silicon nitride (space group P31c, #159), α-Si₃N₄-type, uniaxial tension along [21̄1̄0], other stresses relaxed by RPBE (remark: not checked against measurements) -> nominal tensile strain at the stress maximum 18.1 %